{"compound": "conversion of adsorbed CH₃CN and adsorbed oxygen into adsorbed CH₂CN and adsorbed OH on Mo(110)", "method": "harmonic transition-state theory on optB88-vdW//rev-vdW-DF2", "remark": "the same calculation in rev-vdW-DF2 missed its lab check on barriers", "log10 of the forward rate constant in s⁻¹ (200 °C, per site at unit coverages)": -6.6, "log10 of the forward rate constant in s⁻¹ (300 °C, per site at unit coverages)": -3.2, "log10 of the forward rate constant in s⁻¹ (400 °C, per site at unit coverages)": -0.8, "log10 of the backward rate constant in s⁻¹ (300 °C, per site at unit coverages)": 8.9}
{"compound": "the reaction Ru(C6H6)* + O* → Ru* + cyclo[CH(O)CHCHCHCHCH]* on Ru(0001)", "method": "harmonic transition-state theory on rev-vdW-DF2", "remark": "this method missed its lab check on barriers; the saddle is only one stage's, and another may be higher; the barrier may be too low, as DFT didn't follow the whole path; DFT didn't follow the whole path", "log10 of the forward rate constant in s⁻¹ (200 °C, per site at unit coverages)": -12.3, "log10 of the forward rate constant in s⁻¹ (300 °C, per site at unit coverages)": -8.2, "log10 of the forward rate constant in s⁻¹ (400 °C, per site at unit coverages)": -5.4, "log10 of the backward rate constant in s⁻¹ (300 °C, per site at unit coverages)": 1.2}